Within r2SCAN meta-GGA, a Ga dangling bond (backed by three N) with added SH near the interface of Al2O3 on Al0.25Ga0.75N(0001) (0.8 Å into the Al0.25Ga0.75N from interface 1, the Ga face, (0001), of Al0.25Ga0.75N against Al2O3) (remark: one site in one model; the site was built around H, so may be tight; a lower structure may be missing; the passivant also bonds to other atoms; a nearby site is lower; a lower state of another sort isn't counted; its depth differs with its charge; not checked against measurements) is found to have a SH dissociation energy to the free SH radical, Fermi level at the valence-band edge of Al0.25Ga0.75N of 0.41 eV.
Within r2SCAN meta-GGA, a Si dangling bond (backed by one Ge, one O and one Si) with added SH near the interface of HfO2/SiO2 on Si0.5Ge0.5(001) strained to Si (0.6 Å into the Si0.5Ge0.5 from interface 1, the upper (001) face of Si0.5Ge0.5 against SiO2) (remark: one site in one model; the site was built around H, so may be tight; a lower structure may be missing; not checked against measurements) is found to have a SH binding energy (positive = bound) vs. the free radical, charge state 0 before and after of 2.90 eV, a SH dissociation energy to the free SH radical, Fermi level at the valence-band edge of Si0.5Ge0.5 of 2.90 eV, a binding energy relative to an isolated SH radical (positive if bound), E_F at the middle of the Si0.5Ge0.5 gap of 2.90 eV and a binding energy of SH (positive for bound) referenced to the free SH radical, E_F at the conduction-band minimum of Si0.5Ge0.5 of 2.90 eV.
a single oxygen vacancy with an added SH unit near the amorphous SiO2/amorphous InGaZnO4 heterointerface (1.3 Å into the amorphous InGaZnO4 from interface 1) was studied in r2SCAN meta-GGA (remark: one site in one model; a lower structure may be missing; the passivant doesn't stay bonded at the defect; includes a wider rearrangement of the stack; not checked against measurements), where its SH binding energy (positive = bound) vs. the free radical, charge state +2 before and after equals 1.44 eV and its E_b(SH) (free-radical reference, E_F = E_CBM of a-InGaZnO4, positive if bound) equals 2.82 eV.